Crystal  Space group  System  Method  Remark  Result
GaAlO3  R-3, no. 148  Cd_Ga center, 1 in every 8 substituted  LDA  -  net spin magnetization integrated over the cell 0.999 Bohr magnetons; largest atomic spin magnetic moment 0.102 Bohr magnetons
ZrSc3InGa  P3m1, no. 156  -  PBEsol  doubtful: it includes the strain energy of another functional's geometry  energy relative to the composition-weighted average of Sc4InGa and Zr4InGa in their P-6m2 forms 8.273 meV atom⁻¹
SrCuSb  P6_3/mmc, no. 194  neutral v_Cu center, calculated in a cell of 24 atoms  LDA  doubtful  average DOS within approximately ±0.4 eV of the Fermi level 0.150 states/eV per atom
AuBi2(111) surface  Fm-3m, no. 225  8.2 Å slab  PBE  -  average DOS within approximately ±0.2 eV of the Fermi level 0.454 states/eV per atom